Relaxed structures from a DFT study of SnCl4 adsorbed on bare monoclinic HfO2(-111)

They can include metastable forms and reference structures, such as a clean host or a free molecule. Learned potentials proposed many of the starting structures, and made any amorphous part.

A slab (Cl4Hf36O72Sn), relaxed in r2SCAN+rVV10 with the first 36 atoms held:
113
Lattice="11.8704 0 0 -4.9449 11.0328 0 0 0 30" pbc="T T F"
O 7.925 3.174 5
O 2.319 6.852 5
O -3.286 10.529 5
O 10.59 0.415 5.448
O 4.985 4.093 5.448
O -0.62 7.771 5.448
O 4.385 0.5 5.553
O -1.22 4.177 5.553
O 5.045 7.855 5.553
O 8.164 0.628 5.949
Hf 9.442 2.306 5.904
O 2.559 4.306 5.949
Hf 3.837 5.984 5.904
O -3.046 7.983 5.949
Hf -1.768 9.662 5.904
O 1.771 1.988 6.135
O 8.036 5.665 6.135
O 2.431 9.343 6.135
Hf 3.791 2.556 6.16
Hf -1.815 6.234 6.16
Hf 4.451 9.911 6.16
Hf 6.25 0.095 6.445
Hf 0.579 0.316 6.425
Hf 0.645 3.773 6.445
Hf 6.844 3.994 6.425
Hf 6.91 7.45 6.445
Hf 1.239 7.671 6.425
O 5.826 2.099 6.943
O 0.221 5.776 6.943
O 6.486 9.454 6.943
O -0.571 2.208 7.154
O 5.695 5.886 7.154
O 0.089 9.564 7.154
O 8.513 3.061 7.492
O 2.908 6.738 7.492
O -2.697 10.416 7.492
O 3.741 2.892 8.126
O -1.873 6.574 8.133
O 4.399 10.26 8.126
O 6.639 0.184 8.499
O 1.031 3.857 8.498
O 7.301 7.539 8.499
O 0.225 0.269 8.741
O 6.494 3.942 8.73
O 0.884 7.621 8.732
Hf 5.488 2.019 9.029
Hf -0.123 5.709 9.029
Hf 6.15 9.382 9.047
O 4.211 0.429 9.194
O -1.391 4.107 9.195
O 4.873 7.783 9.173
Hf -0.296 2.252 9.301
Hf 5.984 5.925 9.268
Hf 0.377 9.602 9.279
Hf 8.539 3.545 9.494
Hf 2.935 7.222 9.497
Hf -2.675 10.859 9.483
O 9.648 1.676 9.6
O 4.043 5.35 9.566
O -1.562 9.024 9.569
Hf 8.381 0.067 9.745
Hf 2.777 3.778 9.719
Hf -2.848 7.446 9.76
O 1.78 1.826 10.027
O 8.028 5.519 10.043
O 2.416 9.193 10.041
O 7.231 1.929 10.28
O 1.613 5.596 10.271
O -3.983 9.281 10.293
O 4.524 2.888 10.63
O -1.093 6.559 10.644
O 5.132 10.194 10.631
O -0.214 2.772 11.324
O 6.004 6.421 11.269
O 0.407 10.103 11.285
O 8.867 3.596 11.627
O 3.226 7.223 11.598
O -2.37 10.934 11.624
O 2.434 3.674 11.803
O -3.195 7.389 11.841
O 3.08 11.029 11.844
Hf 1.516 1.713 12.172
Hf 7.621 2.005 12.315
Hf 7.668 5.496 12.335
Hf 2.009 5.663 12.324
Hf 2.073 9.125 12.336
O 0.161 0.166 12.396
Hf -3.599 9.388 12.416
Hf 4.493 3.244 12.595
O 6.507 3.802 12.577
Hf -1.123 6.917 12.606
O 0.893 7.444 12.609
Hf 5.108 10.573 12.626
O 6.36 8.842 12.835
O 5.732 1.487 12.871
Hf -1.267 3.531 12.887
O 0.121 5.102 12.906
Hf 5.069 7.164 12.863
Hf -0.503 10.824 12.9
O 9.535 1.612 13.11
O -1.629 8.906 13.125
O 3.874 5.269 13.211
O 3.302 1.714 13.256
O -2.333 5.388 13.278
O 3.911 8.988 13.294
O 0.457 2.467 13.816
O 6.586 6.284 13.765
O 1.013 9.945 13.777
Cl -3.254 10.626 14.933
Sn 0.014 1.464 15.43
Cl 5.315 10.77 15.449
Cl 10.21 3.306 15.595
Cl 1.021 1.901 17.451

A slab (Cl4Hf36O72Sn), relaxed in r2SCAN+rVV10 with the first 36 atoms held:
113
Lattice="11.8704 0 0 -4.9449 11.0328 0 0 0 30" pbc="T T F"
O 7.925 3.174 5
O 2.319 6.852 5
O -3.286 10.529 5
O 10.59 0.415 5.448
O 4.985 4.093 5.448
O -0.62 7.771 5.448
O 4.385 0.5 5.553
O -1.22 4.177 5.553
O 5.045 7.855 5.553
O 8.164 0.628 5.949
Hf 9.442 2.306 5.904
O 2.559 4.306 5.949
Hf 3.837 5.984 5.904
O -3.046 7.983 5.949
Hf -1.768 9.662 5.904
O 1.771 1.988 6.135
O 8.036 5.665 6.135
O 2.431 9.343 6.135
Hf 3.791 2.556 6.16
Hf -1.815 6.234 6.16
Hf 4.451 9.911 6.16
Hf 6.25 0.095 6.445
Hf 0.579 0.316 6.425
Hf 0.645 3.773 6.445
Hf 6.844 3.994 6.425
Hf 6.91 7.45 6.445
Hf 1.239 7.671 6.425
O 5.826 2.099 6.943
O 0.221 5.776 6.943
O 6.486 9.454 6.943
O -0.571 2.208 7.154
O 5.695 5.886 7.154
O 0.089 9.564 7.154
O 8.513 3.061 7.492
O 2.908 6.738 7.492
O -2.697 10.416 7.492
O 3.727 2.895 8.13
O -1.867 6.565 8.13
O 4.396 10.243 8.124
O 6.627 0.179 8.492
O 1.039 3.866 8.505
O 7.296 7.531 8.501
O 0.23 0.261 8.736
O 6.49 3.949 8.725
O 0.881 7.608 8.731
Hf 5.487 2.03 9.031
Hf -0.111 5.696 9.046
Hf 6.139 9.379 9.034
O 4.213 0.424 9.216
O -1.389 4.103 9.187
O 4.882 7.778 9.22
Hf -0.273 2.248 9.271
Hf 5.981 5.916 9.293
Hf 0.354 9.588 9.252
Hf 8.534 3.53 9.503
Hf 2.94 7.182 9.488
Hf -2.677 10.884 9.501
O 9.662 1.678 9.566
O 4.036 5.355 9.564
O -1.579 9.011 9.559
Hf 8.374 0.127 9.713
Hf -2.844 7.418 9.74
Hf 2.757 3.768 9.769
O 8.028 5.504 10.05
O 2.42 9.187 9.998
O 1.777 1.825 10.052
O 7.227 1.94 10.26
O 1.64 5.618 10.318
O -4.002 9.266 10.297
O 4.509 2.917 10.609
O -1.132 6.514 10.635
O 5.167 10.253 10.625
O -0.217 2.778 11.261
O 6.009 6.325 11.331
O 0.376 10.007 11.282
O 8.809 3.549 11.633
O -2.363 10.873 11.625
O 3.29 7.341 11.667
O 8.015 0.011 11.762
O -3.195 7.341 11.838
O 2.411 3.681 11.859
Hf 2.099 9.081 12.122
Hf 1.423 1.795 12.35
Hf 7.71 5.39 12.328
Hf -3.643 9.323 12.348
Hf 7.62 1.966 12.412
Hf 2.048 5.725 12.438
O 0.828 7.509 12.358
O 0.241 0.097 12.599
O 5.644 1.361 12.596
Hf 4.485 3.16 12.578
Hf -1.136 6.904 12.596
Hf 5.149 10.64 12.585
O 6.503 3.717 12.694
O 6.252 8.813 12.846
Hf -0.582 10.808 12.833
Hf -1.154 3.489 12.857
O 0.142 5.196 12.9
O 4.03 5.157 13.048
Hf 5.123 7.01 12.989
O 9.632 1.586 13.063
O -1.742 8.937 13.229
O 3.276 1.622 13.323
O -2.305 5.335 13.293
O 3.727 9.372 13.498
O 0.352 2.602 13.764
O 6.678 6.221 13.807
O 1.077 9.888 13.782
Cl 2.702 6.998 14.792
Cl 7.436 1.31 15.06
Sn 2.563 9.829 15.192
Cl 4.622 9.837 16.343
Cl 1.09 9.476 16.953

A slab (Cl4Hf36O72Sn), relaxed in r2SCAN+rVV10 with the first 36 atoms held:
113
Lattice="11.8704 0 0 -4.9449 11.0328 0 0 0 30" pbc="T T F"
O 7.925 3.174 5
O 2.319 6.852 5
O -3.286 10.529 5
O 10.59 0.415 5.448
O 4.985 4.093 5.448
O -0.62 7.771 5.448
O 4.385 0.5 5.553
O -1.22 4.177 5.553
O 5.045 7.855 5.553
O 8.164 0.628 5.949
Hf 9.442 2.306 5.904
O 2.559 4.306 5.949
Hf 3.837 5.984 5.904
O -3.046 7.983 5.949
Hf -1.768 9.662 5.904
O 1.771 1.988 6.135
O 8.036 5.665 6.135
O 2.431 9.343 6.135
Hf 3.791 2.556 6.16
Hf -1.815 6.234 6.16
Hf 4.451 9.911 6.16
Hf 6.25 0.095 6.445
Hf 0.579 0.316 6.425
Hf 0.645 3.773 6.445
Hf 6.844 3.994 6.425
Hf 6.91 7.45 6.445
Hf 1.239 7.671 6.425
O 5.826 2.099 6.943
O 0.221 5.776 6.943
O 6.486 9.454 6.943
O -0.571 2.208 7.154
O 5.695 5.886 7.154
O 0.089 9.564 7.154
O 8.513 3.061 7.492
O 2.908 6.738 7.492
O -2.697 10.416 7.492
O 3.735 2.889 8.132
O -1.879 6.567 8.127
O 4.399 10.246 8.129
O 6.633 0.181 8.501
O 1.027 3.852 8.496
O 7.304 7.541 8.502
O 0.222 0.256 8.731
O 6.494 3.937 8.736
O 0.885 7.625 8.727
Hf 5.473 2.026 9.045
Hf -0.116 5.704 9.025
Hf 6.157 9.374 9.046
O 4.217 0.423 9.219
O -1.389 4.099 9.222
O 4.879 7.781 9.183
Hf -0.305 2.236 9.253
Hf 5.992 5.922 9.271
Hf 0.375 9.598 9.291
Hf 8.533 3.528 9.499
Hf 2.934 7.214 9.494
Hf -2.667 10.854 9.487
O 9.632 1.658 9.556
O 4.055 5.354 9.568
O -1.568 9.03 9.559
Hf 8.366 0.066 9.736
Hf 2.782 3.791 9.738
Hf -2.851 7.447 9.766
O 1.755 1.829 10.012
O 2.424 9.188 10.04
O 8.041 5.501 10.051
O 7.212 1.913 10.299
O 1.63 5.611 10.257
O -3.969 9.293 10.311
O -1.102 6.59 10.595
O 5.136 10.198 10.634
O 4.512 2.895 10.652
O -0.297 2.628 11.298
O 6.041 6.443 11.262
O 0.415 10.027 11.32
O 8.849 3.522 11.627
O 3.208 7.248 11.615
O -2.333 11.004 11.655
O 2.412 3.675 11.804
O 3.077 11.022 11.841
O -3.203 7.347 11.859
Hf 1.421 1.7 12.123
Hf 7.569 1.967 12.349
Hf 7.686 5.476 12.35
Hf 2.097 9.08 12.324
O 0.158 0.154 12.402
Hf 2.016 5.667 12.369
Hf -3.551 9.389 12.457
Hf 4.509 3.287 12.646
O 6.507 3.777 12.597
O 0.041 5.032 12.565
Hf -1.117 6.828 12.558
Hf 5.123 10.574 12.596
O 0.897 7.4 12.668
O 5.602 1.45 12.846
Hf -1.248 3.462 12.835
Hf 5.105 7.17 12.852
O 6.394 8.863 12.871
O -1.53 8.811 12.957
Hf -0.499 10.685 12.979
O 3.99 5.287 13.055
O 9.472 1.591 13.243
O -2.327 5.294 13.331
O 3.949 9.014 13.302
O 3.051 1.909 13.483
O 0.461 2.597 13.834
O 6.608 6.278 13.763
O 1.057 9.894 13.806
Cl -2.9 10.474 14.739
Sn 2.074 2.804 15.056
Cl 1.684 5.227 15.082
Cl 4.435 3.31 15.533
Cl 1.342 2.087 17.105
